DFT results

Calculations on TiRuRhTl (F-43m) with MS2 yield an average DOS within approximately ±0.2 eV of the Fermi level of 0.186 states/eV per atom and a Fermi velocity averaged over the Fermi surface of 2.975 10⁵ m/s.
Calculations on Sn3HgSTe3 (R3m) with PBEsol yield an average DOS within approximately ±0.2 eV of the Fermi level of 0.307 states/eV per atom.
Calculations on Sc3Mn2Ag (P4/mmm) with HSE06 (remark: doubtful: it relaxed to a cell whose proportions differ from the given one's by over 8%) yield an average DOS within approximately ±0.2 eV of the Fermi level of 0.635 states/eV per atom, a spin polarization near the Fermi level of -7.89 % and a largest on-site spin moment of 4.429 μB.
Calculations on Ti$_5$Al (Cmmm) with v2-sregTM (remark: doubtful: the average over energy may be far from the value at the Fermi level itself, and can even change the other way) yield an average DOS within approximately ±0.2 eV of the Fermi level of 1.252 states/eV per atom.
With MGGAC, we obtain for TiNi$_6$Al (Pmm2) an average DOS within approximately ±0.2 eV of the Fermi level of 0.731 states/eV per atom.
Calculations on ZrNbSi (P-62m) with HSE06 yield an average DOS within approximately ±0.2 eV of the Fermi level of 0.817 states/eV per atom.
Calculations on TiAl$_7$ (Fm-3m) (+2% biaxial strain in the (001) plane) with PBEsol yield an average DOS within approximately ±0.2 eV of the Fermi level of 0.655 states/eV per atom, an energy relative to the unstrained structure of 5.748 meV/atom and a mean in-plane normal stress in the tension-positive convention of 2.772 GPa.
With r²SCAN, we obtain for Sr$_2$Cu$_3$O$_5$ (Immm) an average DOS within approximately ±0.2 eV of the Fermi level of 0.386 states/eV per atom.